Simulation summary

r²SCAN+U+rVV10 run on ordered Cs₀.₅K₀.₅CoBr₄ in P-1, No. 2 finished: electron DOS effective mass = 9.6 m_e, 300 K effective density of conduction-band states NC = 7.5e+20 per cm³, gap to the next-higher conduction band in the same spin channel = 0.00 eV, mh = 5.0 m_e, mh* (DOS) = 5.5 m_e, NV (300 K) = 3.3e+20 per cm³